Calculated properties

low-cristobalite SiO2(101) (single-silanol coverage: 4.9 nm⁻²), band of the symmetric Mo-Cl stretch of Cl bonded to Mo (one mode per cell) at the reacting site before the step O-MoCl4* + H2O + H2O → O-MoCl3(OH)* + HCl + H2O (earlier: MoCl5 binds at O-H and loses Cl as HCl), cell area 1.6 nm²; rev-vdW-DF2 (remark: such values missed their lab check in r2SCAN+rVV10); harmonic wavenumber: 392 cm-1
Si(111) with a full monolayer of H in on-top sites, band of the rock of CH3 bonded to N (mixed with the rock of CH3 bonded to C; the lower in wavenumber of 2 such; 6 modes per cell) at the reacting site after the step Si-H* + Hf(NEtMe)4 → Si-Hf(NEtMe)3* + HNEtMe, cell area 1.2 nm²; rev-vdW-DF2 (remark: the product may have lower forms); harmonic wavenumber (intensity-weighted mean): 1077 cm-1